Calculated properties

Pb2ZrTiO6 (Pmm2), -1.6% biaxial strain in the (001) plane
functional: DFT (PBEsol)
longest distance from Pb to its first shell of neighbours: 2.861 Å
strain normal to the (001) plane: 3.068 %